Compound; Symmetry; Method; Remark; Result
Pd5Au2Bi; I4/mmm; r2SCAN meta-GGA; -; "number of electrons in occupied 6p states per Bi atom 3.0; normalized first moment of the occupied Bi 6p projected density of states about EF -4.62 eV"
Sr₂Pt₄Ge₃Si; P4̄m2, no. 115; r2SCAN meta-GGA; metallic, and in good metals electrons carry most of the heat; "B/G 3.56; P-wave velocity VP 3.86 km s⁻¹; transverse speed of sound 1.75 km s⁻¹; average acoustic velocity 1.97 km s⁻¹; Debye temp. 218 K; κ_min 0.57 W/(m K)"
AgAsP₂Se₆; R3̄, no. 148; r2SCAN+rVV10 shifted to the HSE06 gap; -; "refractive index n (λ → ∞) 3.26; optical permittivity ε_opt 10.6; real refractive index (589 nm) 4.30; optical anisotropy Δn in the long-wavelength limit 0.499; Δn at 589 nm 0.991; direct-transition absorption onset at α = 1 × 10⁴ cm⁻¹ 1.94 eV"
Rb2PtTeSe; Imm2; r2SCAN+rVV10; -; energy separation between the two highest valence bands 0.37 eV